{"compound": "4H-SiC:Ti (P63mc, [Ti] = 1.3×10²¹ cm⁻³, 2.78% of C sites)", "system": "neutral impurity under periodic boundary conditions, cubic-like (k) site surrounded by 4 Si, site-symmetry group m (C_s), cell held at the undoped r2SCAN lattice, without spin-orbit coupling", "method": "LAK on r2SCAN geometries", "remark": "not checked against measurements", "calculated mean energy of the lowest Ti d level in the gap (above the valence band edge) [eV]": 1.25, "calculated bottom of the lowest Ti d level in the gap (above the valence band edge) [eV]": 0.99, "calculated top of the lowest Ti d level in the gap (above the valence band edge) [eV]": 1.50, "filling of the lowest Ti d level in the gap [%]": 100, "share on Ti of the lowest Ti d level in the gap [%]": 46}